- α-gallium(III) nitride, Mn_Ga–P_N complex, charge +1, spin 3/2, about Cs symmetry, nucleus: Ga with 3 N at 1.92 to 1.93 Å and 1 P at 2.25 Å, 3.72 Å from the atom with the most spin, mean of 2 alike: PBEsol on HSE06 geometries (remark: the isotropic part lacks core polarization) isotropic ⁶⁹Ga hyperfine coupling a 14.7 MHz, axial ⁶⁹Ga hyperfine coupling b (A∥ = a + 2b) 2.30 MHz